| compound | space group | case | functional | remark | DOS near E<sub>F</sub> (about ±0.2 eV) [states/eV per atom] |
|---|---|---|---|---|---|
| GaIrSrO<sub>6</sub> | P312 | - | r²SCAN | - | 0.694 |
| Au<sub>2</sub>InSb(110) surface | P4/mmm | slab thickness = 8.4 Å | MS-B86bl | doubtful | 0.359 |